Calculated properties

VWSe2Te2 (P3m1)
functional: r2SCAN+rVV10
E_f: -0.47 eV atom⁻¹

ScB3As4 (P-4m2)
functional: PET-MAD-S 1.6 (machine-learned potential)
E_f: -0.12 eV atom⁻¹

Sc4AgAl3 (Pmmm)
functional: HSE06 hybrid DFT
E_f: -0.45 eV atom⁻¹

Ba2AlGeP (P21/m)
functional: DFT-LDA
remark: doubtful: it includes the strain energy of another functional's geometry
E_f: -0.81 eV atom⁻¹

Cd3Zn3S4Se2 (P3m1)
functional: SCAN
remark: doubtful: it includes the strain energy of another functional's geometry
E_f: -0.79 eV atom⁻¹

ScZrRh2 (Fm-3m)
functional: RPA@r2SCAN
E_f: -0.89 eV atom⁻¹

ordered InP0.25As0.5Sb0.25 (P-42m)
functional: PET-OMAD-S (machine-learned potential)
E_f: -0.15 eV atom⁻¹

YScCu2O2Te2 (P4mm)
functional: MACE-MPA-0 (machine-learned potential)
E_f: -1.80 eV atom⁻¹

CaHOBr (P63mc)
functional: vdW-DF2
E_f: -2.31 eV atom⁻¹

Sc2Pd2AgAu (Amm2)
functional: HSE06 hybrid DFT
E_f: -0.83 eV atom⁻¹

HgZn5S4Te2 (Cm)
functional: HSE06 hybrid DFT
E_f: -0.68 eV atom⁻¹

BaRh2As (R-3m)
functional: r2SCAN meta-GGA
E_f: -0.65 eV atom⁻¹

aluminum orthoniobate (AlNbO4) (F-43m)
functional: HSE06 hybrid DFT
remark: doubtful: it includes the strain energy of another functional's geometry
E_f: -2.97 eV atom⁻¹

NbPd4 (I4/m)
functional: optB86b-vdW
remark: doubtful: it includes the strain energy of another functional's geometry
E_f: -0.37 eV atom⁻¹

Lu2N (R-3m)
functional: optB88-vdW
remark: doubtful: it includes the strain energy of another functional's geometry
E_f: -1.41 eV atom⁻¹

ordered Zn0.5Hg0.5Se0.5Te0.5 (P3m1)
functional: PET-OMAD-S (machine-learned potential)
E_f: -0.31 eV atom⁻¹

W3VC4 (Pmm2)
functional: HSE06 hybrid DFT
remark: doubtful: it includes the strain energy of another functional's geometry
E_f: -0.18 eV atom⁻¹

Sc4TiO4 (I4/m)
functional: DFT-LDA
remark: doubtful: it includes the strain energy of another functional's geometry
E_f: -2.94 eV atom⁻¹

CaCu2Si2N (I4/mmm)
functional: r2SCAN meta-GGA
E_f: -0.53 eV atom⁻¹

Hf4GaPC2 (P-6m2)
functional: DFT (PBEsol)
E_f: -0.98 eV atom⁻¹

SrPb2Br5Cl (Cm)
functional: MS1
remark: doubtful: it includes the strain energy of another functional's geometry
E_f: -1.45 eV atom⁻¹

ordered Cd0.25Zn0.75S0.25Se0.75 (P3m1)
functional: vdW-DF2
remark: doubtful: it includes the strain energy of another functional's geometry
E_f: -0.74 eV atom⁻¹

RbPtO6I (P312)
functional: DFT (PBEsol)
E_f: -0.82 eV atom⁻¹

RhNi4Al5 (P4/mmm)
functional: r2SCAN meta-GGA
E_f: -0.77 eV atom⁻¹